{"compound": "CaNi4Au8", "space_group": "C2/m", "system": "neutral Au interstitial, 26-atom cell", "method": "HSE12s", "remark": "doubtful: a label or description may not fit the structure that was computed", "electronic density of states near the Fermi level (within about 0.4 eV) [states/eV per atom]": 0.352}
{"compound": "hexagonal ditungsten trinitride", "method": "HSE12s", "electronic density of states near the Fermi level (within about 0.4 eV) [states/eV per atom]": 0.274}
{"compound": "(1 1 0) La5NS4 surface", "space_group": "I4/mmm, No. 139", "system": "8.6-Å-thick slab", "method": "HSE06", "remark": "doubtful: it includes the strain energy of another functional's geometry", "surface energy σ [J/m²]": 0.5}
{"compound": "Hf2InC", "space_group": "R3m", "system": "Ti substituting for Hf (site 1 of 2), 1 in 14", "method": "HSE06", "electronic density of states near the Fermi level (within about 0.4 eV) [states/eV per atom]": 0.223}
{"compound": "Ru3Ga2Al", "space_group": "Cmmm", "method": "PET-OMat-S (machine-learned potential)", "cell volume per atom [A^3/atom]": 14}
{"compound": "ZrRuAu2", "space_group": "P4/mmm", "system": "neutral N interstitial, 32-atom cell, from the pure elements", "method": "rMS-RPBEl", "remark": "doubtful: it includes the strain energy of another functional's geometry", "ΔEf [eV]": 1.7}
{"compound": "ordered Rb0.5Li0.5AgBr2", "space_group": "I222, No. 23", "system": "neutral Ag-site vacancy, 32-atom supercell, elemental reference states", "method": "r2SCAN", "ΔEf [eV]": 0.9}
{"compound": "ordered In0.25Ga0.75N", "space_group": "Pmm2, No. 25", "system": "neutral antisite Ga on the In sublattice, 32-atom supercell, elemental reference states", "method": "PBEsol", "ΔEf [eV]": -1.3}
{"compound": "CuGeO3 (copper germanate)", "space_group": "C2/m, No. 12", "system": "2D slab, 2L", "method": "HSE06+D3", "remark": "not the ground state", "cleavage energy Ecl [J/m²]": 0.3}
{"compound": "δ-Al3Pd2", "system": "As-on-Al substitution (11-fold site), 1-in-27 replacement", "method": "HSE06", "electronic density of states near the Fermi level (within about 0.4 eV) [states/eV per atom]": 0.206}
{"compound": "Zr5Ge3N", "space_group": "P63/mcm", "system": "B substituting for N, 1 in 4", "method": "r2SCAN", "electronic density of states near the Fermi level (within about 0.4 eV) [states/eV per atom]": 0.461}
{"compound": "geikielite (magnesium titanate)", "space_group": "R-3, No. 148", "system": "Ir-on-Ti substitution, 1-in-8 replacement", "method": "LAK", "net magnetic moment of the simulation cell (spin only) [μB]": 1, "maximum site-projected spin moment [μB]": 0.731}
{"compound": "(0 1 0) HgAg2GeSSe3 surface", "space_group": "Cm, No. 8", "system": "8.3-Å-thick slab", "method": "MS-B86bl", "valence band maximum below the vacuum level [eV]": 5.9}
{"compound": "Sn3PbS4", "space_group": "Pm, No. 6", "method": "LDA", "calculated width of the largest electronic gap close to EF [eV]": 0.493, "calculated energy separation between the highest filled and lowest empty states [eV]": 0.493}
{"compound": "Ge2ZrF8", "space_group": "C2/m, No. 12", "system": "2D slab, 2L", "method": "r2SCAN+rVV10", "mean distance to the closest neighbouring atom [Å]": 1.949, "separation of the outermost nuclei along the surface normal [Å]": 7.730, "average interlayer spacing [Å]": 4.950}
{"compound": "CaPtSi", "space_group": "P213", "system": "(001) surface, 6.3 Å film", "method": "rMS-RPBEl", "electronic density of states near the Fermi level (within about 0.2 eV) [states/eV per atom]": 0.541}